First-principles data

crystal & space group & case & method & remark & result \\
\hline
amorphous Si3N4 with 4.3 F and 4.3 NH per nm² & - & aniline adsorbed, 1.16 nm² cell, gas at 10 Pa & transition-state theory on ωB97M-V//r2SCAN+rVV10 & not checked against measurements; one patch of a glass that a learned potential made; the slab has a lower form & log10 of the fractional coverage of physisorbed or chemisorbed intact molecules in equilibrium with the gas at 250 °C, not counting reactions -5.9 \\
amorphous mixed oxide of indium, gallium and zinc in the atomic proportions 2:1:1 & - & In atom (neighbours O at 2.06, 2.08, 2.11 and 2.32 Å; H at 1.85 Å; nearest metal Ga at 3.14 Å; 1.84 Å from the defect) at an O vacancy holding one H (charge -1; as H on metal; the missing O was bonded to 4 In; nearest metals In at 1.9 Å, In at 2.4 Å, In at 2.7 Å, In at 2.9 Å and In at 3.5 Å) & HSE06 ΔSCF on r2SCAN geometries & not checked against measurements; a learned potential made the glass; it may ionize in a larger cell; metals trap two of the electrons, and in HSE06 such forms are almost never as stable as charge +1; without the cell's charged background, about 0.2 eV higher per unit of positive charge & In 3d core-level binding energy shift relative to the In average in the defect-free film 0.16 eV \\
otherwise hydrogen-terminated 4H-SiC(000-1) surface with steps one bilayer high & - & reaction Br* + H* → HBr(g) (recombinative desorption) at an atom of a step's edge and the lower terrace's nearest (Si-Br and C-H), lateral cell area of 2.62 nm² & HSE06-D3(BJ)//r2SCAN+rVV10 & r2SCAN+rVV10 missed its lab check on barriers; a spin crossing wasn't calculated & activation energy E$_{a}$ 4.34 eV \\
low-density non-crystalline InGaZnO$_{4}$ (mass density 5.24 g/cm³) & - & Zn atom (neighbours O at 1.88, 1.92, 2.03 and 2.16 Å; nearest metal In at 3.09 Å; 3.86 Å from the defect) at an O vacancy (charge +2; the missing O was bonded to 3 In and 1 Zn; nearest metals In at 2.4 Å, In at 2.6 Å, Zn at 2.8 Å, In at 3.2 Å and Zn at 3.3 Å) & r2SCAN ΔSCF & not checked against measurements; a learned potential made the glass; includes a lasting rearrangement of the glass; without the cell's charged background, about 0.2 eV higher per unit of positive charge & Zn 2p core-level binding energy shift relative to the Zn average in the defect-free film -0.73 eV \\
amorphous mixed oxide of indium, gallium and zinc in the atomic proportions 3:2:1 & - & Ga atom (bonded to 4 O; 3.66 Å from the defect) at interstitial H (charge +1; as a hydroxyl; nearest metals Ga at 2.4 Å, Ga at 2.7 Å, In at 2.8 Å, Ga at 3.1 Å and Ga at 3.4 Å) & r²SCAN & such values missed their lab check; a learned potential made the glass & quadrupole interaction constant C_Q of the ⁷¹Ga nucleus 10.1 MHz; asymmetry parameter of the nuclear quadrupole interaction 0.71 \\
HfO2 & P42/nmc & interstitial Ni & DD-RSH-CAM & a further charge may be stable; a lower state may be missing; this method missed its lab check & q$_{max}$ (stable charge states) 4 e; lowest stable charge state q -2 e \\
atomic Cl adsorbed on Ru/Si-terminated CsCl-type RuSi(110) & - & - & optB88-vdW//rev-vdW-DF2 & the same calculation in rev-vdW-DF2 missed its lab check on binding energies & Gibbs adsorption energy within the harmonic approximation at 200 °C and 10 Pa -2.03 eV; Gibbs adsorption energy within the harmonic approximation at 300 °C and 10 Pa -1.83 eV; Gibbs adsorption energy within the harmonic approximation at 400 °C and 10 Pa -1.64 eV \\
SiCl4 adsorbed on TiN(111), with a full layer of F in the places of the next N & - & coverage 1.08 per nm², intact & r2SCAN+rVV10 & an idealized termination & shortest nonbonded Cl···Ti distance between adsorbate Cl and surface Ti 4.04 angstrom; largest adsorption-induced change in Si-Cl bond length 0.001 angstrom \\
Si–O bond cleavage in the silicon oxynitride cluster model Si(NHSiH$_{3}$)(OSiH$_{3}$)(OH)-OSiH$_{3}$ by OH⁻ in aqueous solution & - & associative attack at 1 molar etchant, with 3 more water molecules included explicitly & LC-ωPBE-D3(BJ)/SMD//B3LYP-D4 & this method missed its lab check; the change with temperature is unreliable & per-bond log10 TST rate (rate in s⁻¹) for 1 M etchant at T = 80 °C 4.5 \\
CHC_ads on iridium (211) & - & - & optB88-vdW//rev-vdW-DF2 & the same calculation in rev-vdW-DF2 missed its lab check & ΔE$_{form}$ (ref. CH$_{4}$(g) and H$_{2}$(g)) 1.64 eV \\
MoF$_{6}$(ads) → MoF$_{5}$(ads) + F(ads) on the Mo(110) surface & - & - & rev-vdW-DF2 & this method missed its lab check; an adsorbed state has a lower form, perhaps behind a barrier; the saddle is mainly another motion than the bond's breaking & activation energy from the adsorbed reactant 0.65 eV \\
bond-breaking step that turns adsorbed AlCl2I into adsorbed AlClI plus chlorine adatom on Al/Ir-terminated IrAl(110) & - & - & harmonic transition-state theory on optB88-vdW//rev-vdW-DF2 & the same calculation in rev-vdW-DF2 missed its lab check on barriers; the saddle has no imaginary mode on a rigid slab; the saddle is mainly another motion than the bond's breaking & decadic logarithm of the forward rate coefficient in s⁻¹ at 200 °C 7.7; decadic logarithm of the forward rate coefficient in s⁻¹ at 300 °C 8.5; decadic logarithm of the forward rate coefficient in s⁻¹ at 400 °C 9.1; log10(k$_{rev}$/s⁻¹) at 300 °C, per site at unit coverages 11.4; common logarithm of the reaction probability per molecule striking the surface from the gas at 300 °C 0.0 \\
SiCl(CH3)3 adsorbed on Ru(0001) & - & - & rev-vdW-DF2 & - & shortest adsorbate-to-substrate Cl–Ru bond distance 2.55 angstrom; longest intra-adsorbate C-Si bond length 1.87 angstrom; r(Si–Cl) within the adsorbate 2.16 angstrom \\
anatase cell of 16 TiO$_{2}$ units in which aluminum replaces 1 of the titanium atoms and fluorine replaces 1 of the oxygen atoms & - & most stable configuration found, fully relaxed, Pm symmetry, ideal anatase axes, a ≤ b & LDA & the same calculation in PBEsol on the r2SCAN+rVV10 structure missed its lab check & optical dielectric constant ε$_{opt}$ (E ∥ a) 6.45; ion-clamped dielectric constant along b 6.56; ε$_{∞}$ along c 5.93 \\
O vacancy in an m-HfO$_{2}$(001) stack contacted on both sides by TaC(001) electrodes & - & in m-HfO$_{2}$, 9.0 Å from the outermost atomic plane of the electrode at interface 1, coordinated by 3 Hf, 7.5×10¹³ cm⁻² & r²SCAN & one site in one model; not checked against measurements & E^f at E$_{F}$ of the metal electrode, vs. O$_{2}$ molecules 6.74 eV; O scavenging energy, site to electrode interstitial (negative if favorable) 7.95 eV; energy change on transferring O from this site to a pre-existing C vacancy in the gate metal (negative if favorable) 3.91 eV; energy to move O from this site to the nearer interface (negative if favorable) 2.74 eV \\
zinc-blende GaP & F-43m & vacancy of Ga next to a vacancy of P, charge -3, spin 1/2, about Cs symmetry, nucleus: P with 4 Ga at 2.34 to 2.42 Å, 5.77 Å from the atom with the most spin, mean of 2 alike & r2SCAN on HSE06 geometries & - & integrated spin magnetization in the atom's Voronoi volume 0.037 electrons \\
bare anatase TiO2(101) & - & ordered monolayer of the alcohol C18H38O (R-OH → RO* + H*, R = octadecyl, H* on a surface anion), 5.17 molecules per nm², 2 per cell & r2SCAN+rVV10 on rev-vdW-DF2 geometries & this kind of calculation missed its lab check; such changes were mostly too negative; protons moved, so the layer isn't quite the equation's product & work function shift relative to the uncoated surface, from the vacuum potential step in the absence of band bending -1.74 eV \\
molybdenite (moly disulfide) & P6$_{3}$/mmc & carbon–vacancy defect pair (CS–VS), 2H polytype, at the measured lattice, charge -2, C3v symmetry, local vibrational mode: the highest of 2, 2-fold degenerate & r²SCAN & - & proportion of the vibrational mode's kinetic energy localised on the carbon of the defect 0.94; squared amplitude of the normalised mass-weighted eigenvector on a Mo atom 1.97 Å from the defect C, larger of 2 such values 0.02; fraction of the mode's kinetic energy on a Mo atom 1.97 Å from the defect's C atom (smaller fraction of 2 such atoms) 0.02 \\
the bcc Mo(110) / fcc Ir(111) junction & - & listed from the bottom up, matched at 11:12 surface cells, strained by up to 1.8%, each crystal's close-packed rows turned from the last one's by 13° & LAK + Landauer transport & the same calculation in r2SCAN missed its lab check; an idealized interface & RA product 1.07 fΩ m²; mean probability of electron backscattering into the lower Mo for incidence from that side 50.1 %; average electron reflection coefficient, incident from the top Ir 69.9 %; Landauer conductance per unit area 0.5594 ×10¹⁵ S/m² \\
amorphous In-Ga-O with In:Ga = 1:1 & - & O atom (bonded to 2 In and 1 Ga at 1.81 to 2.21 Å), sample 2, generated by quenching, no defect introduced & r2SCAN with semicore states & such values missed their lab check; a learned potential made the glass & electric quadrupole coupling constant C_Q of the O-17 nucleus 4.27 MHz \\
H-terminated Ge(110) & - & reaction GeH2(g) + H* → GeH3* (insertion in a surface bond) at a surface Ge atom, lateral cell area of 1.36 nm² & r2SCAN+rVV10 & not checked against measurements & activation barrier from the adsorbed state 0.06 eV; saddle-point energy relative to the separated reactants -0.95 eV; reverse barrier 1.40 eV \\
Al–Cl bond cleavage in Al(N(CH$_{3}$)$_{2}$)3Cl* to give Al(N(CH$_{3}$)$_{2}$)3* and Cl* on the Al-terminated (110) surface of Al$_{3}$Ti & - & - & RPBE//rev-vdW-DF2 & this method puts whole depositions too far uphill & ΔE of reaction with adsorbates at infinite separation -0.36 eV \\
[In(C$_{6}$H$_{5}$O$_{2}$)(H$_{2}$O)$_{5}$]²⁺ = [In(C$_{6}$H$_{4}$O$_{2}$)(H$_{2}$O)$_{4}$]⁺ + H$_{2}$O + H⁺ (aqueous) & - & ligand, in any protonation state: catecholate & ωB97M-V/SMD//B3LYP-D4 with no outer waters and a literature proton hydration energy & this method missed its lab check; the method's mean absolute error on like measurements is 4.1 log units & pKa value at 25 °C -4.3; Δ$_{r}$G° at 25 °C -24.4 kJ mol⁻¹ \\
amorphous mixed oxide of indium, gallium and zinc in the atomic proportions 3:1:1 & - & O atom (bonded to 4 In; 2.57 Å from the defect) at an O vacancy (charge 0; the missing O was bonded to 4 In; nearest metals In at 1.9 Å, In at 2.0 Å, In at 2.6 Å, In at 2.6 Å and In at 3.6 Å) & HSE06 on r2SCAN geometries & such values missed their lab check; a learned potential made the glass & electric quadrupole coupling constant C_Q of the O-17 nucleus -1.59 MHz \\